DFT results

formula & space group & system & theory & remark & result \\
\hline
amorphous In-Ga oxide (In:Ga = 1:1) & - & O atom (bonded to 1 In and 2 Ga; 3.51 Å from the defect) at an O vacancy (charge 0; the missing O was bonded to 3 In and 1 Ga; nearest metals Ga at 1.8 Å, In at 1.8 Å, In at 2.2 Å, In at 2.5 Å and Ga at 3.3 Å) & LAK on r2SCAN geometries & such values missed their lab check; a learned potential made the glass & NQCC C_Q for ¹⁷O 5.27 MHz \\
extra H atom at the dangling bond of a Si atom bound to three C atoms in the vicinity of the Al$_2$O$_3$/4H-SiC(0001) interface & - & 0.9 Å into the 4H-SiC from interface 1, the Si face, (0001), of 4H-SiC against Al2O3 & r2SCAN & one site in one model; this method missed its lab check & relaxed Si-H bond length, charge 0 1.493 Å; harmonic Si-H bond-stretching frequency, q = 0 2154 1/cm; Si-H stretch wavenumber with anharmonic correction, charge 0 2085 1/cm; harmonic ν̃(Si–D) for defect charge 0 1550 1/cm; anharmonic Si-D stretch wavenumber at charge state 0 1514 1/cm \\
hydroxylated m-HfO$_2$($\bar{1}$11) with terminal and bridging OH coverages of 2.3 and 2.3 nm⁻² & - & C atom (bonded to 2 H, O and C; one of 4 alike) of intact adsorbed Si(OEt)4, coverage 0.76 per nm² & HSE06 ΔSCF on r2SCAN+rVV10 geometries & not checked against measurements & core-level C 1s binding-energy shift (relative to C bonded to 2 H, O and C in gaseous Si(OEt)4) -0.67 eV \\
Pca2_1 ZrO$_2$:Nb with 12.5% Nb and 3.12% charge-compensating vacancies, both on the cation sublattice & - & stress-free, one quasi-random Zr27Nb4O64 cell, uniform polarization reversal through the tetragonal structure & PBEsol & the same calculation in r2SCAN+rVV10 missed its lab check; the tetragonal structure is distorted; real films switch at far lower fields & E$_c$ (intrinsic, max. path slope, forward) 9.2 MV/cm; intrinsic coercive field from the maximum slope of the switching path, backward 10.3 MV/cm \\
alpha-titanium & - & interstitial fluorine (F$_\text{i}$), in the lowest form on its migration path & r2SCAN & the same calculation in PBEsol missed its lab check & Ω$_{rel}$ 6.1 Å3 \\
β-Si$_3$N$_4$(0001) with 6.0 × 10¹⁴ NH$_2$/cm² and 6.0 × 10¹⁴ NH/cm² & - & etch step (*N)2(*NH)SiBr + HF(g) + H2O(g) → (*N)2SiBrF···*NH2 + H2O(g) (HF adding across the Si-N back bond (to *NH), with H2O as the proton's relay), 1.50 nm² cell & r2SCAN+rVV10 & not checked against measurements & co-adsorption energy of the two reactant molecules (negative if bound) -1.26 eV \\
a 6-atom Cu cluster on bare TiC(100) & - & lowest form found, unreacted with the surface & PBEsol & the same calculation in r2SCAN+rVV10 missed its lab check & average adatom–adatom binding energy per atom of the cluster, isolated-adatom reference (positive = attractive) 0.82 eV; ΔE for detaching one adatom to infinite separation on the surface 1.22 eV; formation energy per metal atom (reference: bulk metal) 0.63 eV; binding energy per atom relative to free atoms (positive = bound) 3.45 eV; energy to split into supported clusters of 4 and 2 atoms 1.19 eV; energy to split into supported clusters of 3 and 3 atoms 1.26 eV \\
a-InGaZnO (In:Ga:Zn = 4:2:3) & - & O atom (bonded to 2 In and 2 Ga at 1.84 to 2.43 Å), defect-free, quenched sample 5 & r2SCAN with semicore states & such values missed their lab check; a learned potential made the glass & NQCC C_Q for ¹⁷O -2.59 MHz \\
gas-phase ion-pair formation e⁻ + TeH(iPr) → Te(iPr)⁺ + H⁻ + e⁻ & - & - & CCSD(T)//ωB97X-D3(BJ) & not checked against measurements & thermochemical threshold at 0 K 10.08 eV \\
InCp adsorbed on hydroxylated β-Ga2O3(010), with 5.8 terminal OH and 5.8 bridging OH per nm² & - & coverage 0.73 per nm², intact & r2SCAN+rVV10 & - & nearest nonbonded approach of adsorbate C to surface Ga 2.82 Å; largest Δd(In-C) on adsorption 0.075 Å \\
clean (110) surface of RuAl & - & S atom (bonded to 2 O, and to 2 Ru of the surface) of intact adsorbed SO2, coverage 1.00 per nm² & r2SCAN+rVV10 & - & minimum S–O bond length 1.45 Å; longest S–O bond length 1.57 Å; d(S–Ru_surf) 2.24 Å; height relative to the topmost heavy atom of the surface before adsorption 1.7 Å \\
reaction Al(CH3)2(Cp)* → Al(CH3)2* + (Cp)* on Al/Ni-terminated NiAl(110) & - & - & harmonic transition-state theory on r2SCAN+rVV10//rev-vdW-DF2 & the same calculation in rev-vdW-DF2 missed its lab check on barriers; no saddle was found on the path & log₁₀(k_−1/s⁻¹), reverse step, per site with θ = 1 for each reacting adsorbate, T = 300 °C 10.1; log10 of the reaction probability per incident gas molecule at 300 °C 0.0 \\
gas-phase dissociative ionization e⁻ + SiH(NMe2)3 → Si(NMe2)3 + H⁺ + 2 e⁻ & - & - & r2SCAN-D4//ωB97X-D3(BJ) & not checked against measurements & thermochemical threshold at 0 K 17.36 eV \\
amorphous In-Ga-Zn oxide (In:Ga:Zn = 5:1:3) & - & O atom (bonded to 2 In and 1 Ga; 2.76 Å from the defect) at an O vacancy holding one H (charge +1; as H on metal; the missing O was bonded to 1 Ga and 2 Zn; nearest metals Ga at 1.9 Å, Zn at 2.0 Å, Zn at 2.3 Å, In at 3.0 Å and Ga at 3.4 Å) & r2SCAN & not checked against measurements; a learned potential made the glass; without the cell's charged background, about 0.2 eV higher per unit of positive charge; with the core hole its sign may differ & O 1s binding energy shift in the initial-state approximation, relative to the O mean in the pristine film 0.60 eV; O 1s BE shift (initial state only, same atom, defective minus pristine) 0.18 eV \\
Si$_2$N$_2$O in the amorphous state & - & reaction Si-O + HCl → Si-Cl + H-O of one molecule with one Si-O bond, at one 1.63 Å bond picked for a low transition state, with the attacked Si bonded to 3 O and 1 N, and the leaving O to 2 Si at an angle of 122° to the bond, at the transition state & r2SCAN+rVV10 & a learned potential made the glass; the attacked bond doesn't fully break & imaginary normal-mode frequency with the remainder of the glass matrix immobilized 700 1/cm; distance between the attacked Si and the leaving O 1.75 Å; separation between the Si under attack and the incoming molecule's Cl 2.54 Å; distance between the attacking molecule's chlorine and the transferring hydrogen 1.50 Å; internuclear distance r from the migrating H to the leaving-group O 1.27 Å \\
cubic zinc-blende GaN with 4.17% of the cations substituted by B & - & stress-free, one quasi-random Ga46B2N48 cell & PBEsol & not checked against measurements & cell length a 4.461 Å \\
cubic rocksalt (B1) Zn$_{0.67}$Mg$_{0.33}$O with 16.7% beryllium substitution on the cation sublattice & - & stress-free, one quasi-random Zn24Mg16Be8O48 cell & LDA & not checked against measurements & cell length a 4.165 Å \\
clean (001)-oriented C54 TiSi$_2$ surface & - & O atom (bonded to H, and to Ti of the surface) of intact adsorbed OH, coverage 0.64 per nm² & r2SCAN on r2SCAN+rVV10 geometries & the thin slab distorts; the surface is metastable, as it has a lower form & O Bader charge (ground state) -1.25 e; O Bader charge (core-hole state, incl. hole charge) -0.80 e; Bader electrons gained by the adsorbate upon core-hole creation (overestimates the charge transfer) 0.40 \\
Hf at the symmetric [1$\bar{2}$10] tilt grain boundary with (10$\bar{1}$1) boundary plane in hcp Ru & - & most stable site, one solute atom per 0.66 nm² & r2SCAN & - & minimum Hf-Ru distance from the solute 2.67 Å; Bader charge of solute Hf 1.64 e; V$_{Vor}$(Hf solute) 15.0 Å3 \\
a-InGaZnO (In:Ga:Zn = 2:2:1) & - & O atom (bonded to 1 In and 2 Ga at 1.88 to 2.18 Å), defect-free, quenched sample 2 & r2SCAN with semicore states & such values missed their lab check; a learned potential made the glass & NQCC C_Q for ¹⁷O -4.34 MHz \\
4H-silicon carbide & P6$_3$mc & vacancy–aluminum defect pair (VC–AlSi), 4H polytype, charge 0, spin 1/2, on the hexagonal site of C and the quasi-cubic site of Si, about Cs symmetry, nucleus: Al with 3 C at 1.96 to 1.97 Å, part of the defect, 3.11 Å from the atom with the most spin & r2SCAN on HSE06 geometries & the isotropic part lacks core polarization & a$_{iso}$(²⁷Al) -16.5 MHz; ²⁷Al anisotropic hyperfine constant b (A∥ = a + 2b) -1.57 MHz \\
gas-phase reaction MoOCl4 + SiCl(OSiH3)3 → Mo(OSi(OSiH3)3)Cl5 & - & second reactant: a molecular model of a chloride; surface modeled: silica & r2SCAN-D4//ωB97X-D3(BJ) & not checked against measurements & Δ$_r$H(298 K) 7.1 kJ mol⁻¹ \\
the gas-phase reaction Rh(Me-amd)(CO)2 + NH3 → Rh(NH2)(CO)2 + HMe-amd & - & Me-amd: N,N'-dimethylacetamidinato & CCSD(T)//PBE0-D3(BJ) & not checked against measurements; the saddle lies below the separated products; the reactants first form a complex; the barrier from the reactants' complex may be much higher & enthalpy of activation, ΔH‡, at T = 298 K for a single step, with separated reactants as the zero of enthalpy -9.0 kJ mol⁻¹ \\
the gas-phase dissociative electron attachment e⁻ + Se(OH)2 → Se(OH) + OH⁻ & - & - & ωB97M-V//ωB97X-D3(BJ) & not checked against measurements & thermochemical threshold at 0 K 1.14 eV \\